Q: What does HSE06 give for an O atom (bonded to 3 Hf at 2.02 to 2.29 Å; 2.1 Å from the defect's centre; 5.6 Å into the amorphous HfO2 from the other interface) at an O vacancy (charge +2; 5.8 Å into the amorphous HfO2 from the interface) in a stack of amorphous HfO2 on amorphous InGa3Zn2O8 (remark: one small model of the interface)?
A: The oxygen partial atomic charge (IAO scheme, ground state) is -0.79 e.